First-principles data

* tetragonal Mn2Ba2As2O (P-4m2): r²SCAN maximum local magnetic moment 3.94 μB, saturation magnetisation μ_0M_s 0.00 T, energy change from FM to the most stable non-FM ordering -459 meV per magnetic atom
* orthorhombic VI2 (vanadium diiodide) (Pnma): r2SCAN+rVV10 maximum local magnetic moment 2.68 μB, saturation magnetisation μ_0M_s 0.37 T, energy change from FM to the most stable non-FM ordering 4 meV per magnetic atom